DFT results

clean Si(001)-2×1, band of the wag of BH2 bonded to Si (one mode per cell) at the reacting site after the step BH3(g) → BH2* + H* (at the two atoms of one dimer (bare Si and bare Si)), 2.4 nm² cell by r²SCAN+rVV10 (remark: the product may have lower forms) -> harm. freq. 859 cm-1, harmonic frequency ω of the deuterated analog (D for H) 666 cm-1
low quartz (SiO2), N–C complex (N_O–C_O), charge +1, C1 symmetry, local vibrational mode: the 2nd highest of 2, in a phonon gap by r2SCAN (remark: its lab check passed, but had no case like this; may lie within the host's longitudinal optical band) -> harm. freq. 900 cm-1, ν̃_harm (¹⁴N → ¹⁵N at the defect's N) 893 cm-1, harmonic LVM frequency ω with one ³⁰Si instead of ²⁸Si at a distance of 1.94 Å from the defect C atom 898 cm-1